First-principles data

orthorhombic hafnium vanadium nickel silicide HfVNiSi₄ in Cmcm; DFT-PBE; magnetic moment 0.07 μ_B/atom
trigonal vanadium iron carbide VFeC in P3m1; revPBE; magnetic moment 0.45 μ_B/atom